Formula, Symmetry, System, Functional, Result, measured
boron monophosphide, P6₃/mmc, -, LDA, lowest optical phonon frequency at Γ (imaginary shown as negative) 43.15 1/cm, -
t-hafnium(IV) oxide, -, (001)-plane biaxial strain: +3%, PBEsol, mean clamped-ion dielectric constant 5.175, unstrained HfO2 (phase not stated): electronic permittivity = 4 (from refractive index squared)
W2Mo2S3Te5, Pm, +0.75% uniaxial strain along [100], r2SCAN+D3(BJ), average electron effective mass 0.65 m_0, -
cubic lanthanum aluminium oxide, Pm-3m, -0.8% strain applied along the [111] axis, PW91, strain-induced change in total energy 0.782 meV atom⁻¹; uniaxial stress (tension positive) -2.934 GPa, -